* SiCl3 adsorbed on Si-terminated tetragonal MoSi2(112) precovered with 16.9 F per nm², 1.24 nm² cell: optB88-vdW//rev-vdW-DF2 (remark: the same calculation in rev-vdW-DF2 missed its lab check on clean surfaces; the surface itself rearranges; the layer rearranges into a higher form than its reference, and a lower one may exist; may include a further rebuilding of the surface) formation energy referenced to gas-phase HCl, SiH₄ and H₂ -1.87 eV
* self-trapped hole center in the peroxide configuration (q = +2) in amorphous In-Ga-Zn oxide (4:1:1 cation ratio), within a few Å of an O site at EV, original In–O bond distances 2.05/2.11/2.15 Å, EF = EC, relative to the defect-free film: r²SCAN (remark: a learned potential made the glass; not checked against measurements, and a related check on crystals missed; one site in one model) formation energy of the defect in the +2 charge state 2.37 eV
* single hydrogen atom at an oxygen vacancy site in amorphous In-Ga-Zn oxide, cation ratio In:Ga:Zn = 2:1:2, averaged across sites, EF at the CBM, relative to half the O₂ and half the H₂ energies: HISS (remark: a learned potential made the glass; not checked against measurements; some of its traps are shallow in r2SCAN, and may ionise in a larger cell) formation energy of the defect in the -1 charge state 4.63 eV
* an O vacancy near the interface of ZrO2/SiO2 on Si(001), 2.2 Å into the amorphous SiO2 from interface 1, the upper (001) face of Si against SiO2, at a site bonded to 2 Si, Fermi level at the VBM of Si, against O2 molecules: HISS (remark: one site in one model; not checked against measurements) formation energy, charge state 0 5.91 eV